DFT results

When the gas-phase dissociation MoCl3(NMe2) → MoCl2(NMe2) + Cl is calculated with B2GP-PLYP-D3(BJ)//ωB97X-D3(BJ) (remark: not checked against measurements), the bond dissociation energy at 0 K is 3.52 eV. When the nitrogen-nitrogen pair (N(i)–N(i)) in Si (silicon) (charge 0, C2h symmetry, local vibrational mode: the highest of 8, shared by the defect's N and N) is calculated with RPBE at r2SCAN's lattice, the harmonic wavenumber (64-site cell, one k-point) is 1048 cm-1. We ran r2SCAN on a sulfur substitutional on oxygen in monoclinic hafnium oxide (space group P21/c, no. 14) (O site, CN = 3 (Hf), d_avg = 2.08 Å, M = 0 μB (q = +6), 1 μB (q = +5), metastable at q = +6) (remark: it has rearranged away from the named sites; the same atoms are lower as another defect; one charge is never the lowest (negative U); an unsure charge correction; one vibration describes it poorly; from an extrapolated curve; such values missed their lab check) and found that its Huang Rhys factor (charge +6, from the geometry of charge +5) is 39. When the previously bare (111) facet of bixbyite-phase In2O3 on which O atoms at an areal density of 3.4 nm⁻² have each been replaced with 2 Cl (1.78 nm^2 surface supercell) is calculated with HSE06//r2SCAN+rVV10 (remark: a rebuilt layer, which a real surface needn't reach), the shift of the vacuum level from the unmodified surface (against the potential deep in the slab) is 0.80 eV. We ran rev-vdW-DF2 on r2SCAN+rVV10 geometries on isolated Li atom on substrate-free 1H-MoS2 single layer with two side-by-side through-thickness S divacancies (remark: the same calculation in r2SCAN+rVV10 missed its lab check) and found that its binding energy (at its deepest site, against the free atom, positive if bound) is 2.79 eV, its energy relative to the free atom (at the transition state for passing through) is -0.26 eV, its energy relative to an adatom on the pristine sheet (at its deepest site) is -1.06 eV and its energy relative to an adatom on the pristine sheet (at the transition state for passing through) is 1.46 eV. We ran r2SCAN + spin-orbit coupling on Cu3Au-type Ir3V (remark: not checked against measurements) and found that its electron-phonon coupling constant λ is 0.295, its transport electron-phonon coupling constant λ_tr is 0.320 and its logarithmic average phonon energy ω_log is 18.8 meV. We ran PBEsol ΔSCF on HSE06 geometries on an Al atom (bonded to 4 O at 1.82 to 2.01 Å; 1.6 Å from the defect's centre; 1.9 Å into the amorphous Al2O3 from the interface) at an O vacancy (charge 0; 0.3 Å into the amorphous Al2O3 from the interface) in a stack of a-HfO2/a-Al2O3 stack (remark: atoms' shifts narrowly missed their lab check; one small model of the interface; the frozen core made Al's shifts 12% off in test molecules) and found that its core-level Al 2p binding-energy shift (relative to the same atom without the defect) is -0.65 eV, its initial-state part of the Al 2p shift (relative to the same atom without the defect) is -0.02 eV and its final-state (screening) part of the Al 2p shift (relative to the same atom without the defect) is -0.63 eV. We ran r2SCAN with semicore states on an O atom (bonded to 3 In and 1 Ga at 2.06 to 2.35 Å) in amorphous InGaZnO4 (cooled at 3 K/ps) (defect-free, quenched sample 7) (remark: such values missed their lab check; a learned potential made the glass) and found that its quadrupole coupling C_Q of ¹⁷O is 2.89 MHz. We ran transition-state theory on rev-vdW-DF2//r2SCAN+rVV10 on the reaction MeSO3H → O3SMe* + H* (by O-H scission; MeSO3H = methanesulfonic acid) on bare Cu(111) surface (in-plane cell area 0.88 nm², pressure of the gas 10 Pa) (remark: this method missed its lab check on sticking probabilities) and found that its Arrhenius activation energy of the reaction from the adsorbed state (250 °C) is 0.30 eV, its log10 of the rate constant of the reaction from the adsorbed state in s⁻¹ (250 °C) is 9.8, its log10 of the reverse rate constant in s⁻¹ (250 °C) is 4.1 and its log10 of the reaction probability per collision (250 °C) is -2.6. We ran r2SCAN on an O atom (bonded to 3 In and 1 Zn; 2.90 Å from the defect) at an O vacancy (charge 0; the missing O was bonded to 1 In and 2 Zn; nearest metals In at 1.7 Å, Zn at 1.7 Å, Zn at 2.6 Å, In at 3.5 Å and In at 3.6 Å) in amorphous In-Zn oxide (In:Zn = 5:1) (remark: not checked against measurements; a learned potential made the glass; with the core hole its sign may differ) and found that its initial-state O 1s binding-energy shift (relative to its element's mean in the defect-free film) is 0.14 eV and its initial-state O 1s binding-energy shift (relative to the same atom without the defect) is 0.13 eV. When a Nb atom (bonded to 5 Cl, and to O of the surface) of intact adsorbed NbCl5 on SiO2(101) (α-cristobalite, single SiOH: 4.9 nm⁻²) (at a coverage of 0.61/nm²) is calculated with PBEsol ΔSCF on r2SCAN+rVV10 geometries (remark: not checked against measurements; less sure for a transition metal in a compound), the core-level Nb 3d5/2 binding-energy shift (relative to Nb bonded to 5 Cl in gaseous NbCl5) is -0.85 eV. When the reaction N-H* + N-Hf(NH2)3* → (N)2Hf(NH2)2* + NH3 (condensation; following N-H* + HfCl4 → N-HfCl3* + HCl and then N-HfCl3* + NH3 → N-HfCl2(NH2)* + HCl and then N-HfCl2(NH2)* + NH3 → N-HfCl(NH2)2* + HCl and then N-HfCl(NH2)2* + NH3 → N-Hf(NH2)3* + HCl; the grafted Hf is bonded to one N and two NH2 of the surface) on β-Si3N4(0001) with mixed NH2 (6.0 per nm²) and NH (6.0 per nm²) termination (periodic surface cell, 1.50 nm²) is calculated with ωB97M-V//r2SCAN+rVV10 (remark: not checked against measurements), the activation barrier is 0.35 eV, the reverse barrier (from the adsorbed products) is 0.76 eV and the overall barrier (largest rise from any state to a later one, desorption included) is 0.37 eV.